Computed values

Within r2SCAN+rVV10, a free-standing (111) slab of monoclinic (P21/c) Hf0.5Zr0.5O2 with 5 cation layers (Hf/Zr in alternate layers, double-sided adsorption, 1 H2O per side, cell area 49 Å²) (remark: not checked against measurements; sensitive to the arrangement of H) is found to have an effective coordination number in cation layer 1 (counted from the face with the higher vacuum level) of 5.9, an effective coordination number in cation layer 2 (counted from the face with the higher vacuum level) of 6.6, an effective coordination number in cation layer 3 (counted from the face with the higher vacuum level) of 6.7, an effective coordination number in cation layer 4 (counted from the face with the higher vacuum level) of 6.6 and an effective coordination number in cation layer 5 (counted from the face with the higher vacuum level) of 5.9.

Within scalar-relativistic ωB97M-V, a pair of neutral Cu and I atoms in vacuum (energies in the center-of-mass system, collision at zero impact parameter, lowest state found) (remark: not checked against measurements) is found to have a distance of closest approach (at 1 eV) of 1.793 Å, a distance of closest approach (at 3 eV) of 1.716 Å, a distance of closest approach (at 10 eV) of 1.558 Å, a distance of closest approach (at 30 eV) of 1.350 Å, a distance of closest approach (at 100 eV) of 1.096 Å and a distance of closest approach (at 300 eV) of 0.875 Å.